Simulation summary

compound & system & method & remark & log10 of the forward rate constant in s⁻¹ (200 °C) & log10 of the forward rate constant in s⁻¹ (300 °C) & log10 of the forward rate constant in s⁻¹ (400 °C) \\
\hline
dissociation of adsorbed CH3CH(CH3)OH into CH3C(CH3)OH* and H* on Ru(0001) bearing 1.3 2,3-dimethyl-1,3-butadiene per nm² & 1.59 nm² cell, dmbd: 2,3-dimethylbutadiene & harmonic transition-state theory on RPBE//rev-vdW-DF2 & may be too fast, as any rise to the separated fragments isn't counted; the reactant is unbound in this method, so this means little & 1.4 & 3.3 & 4.7 \\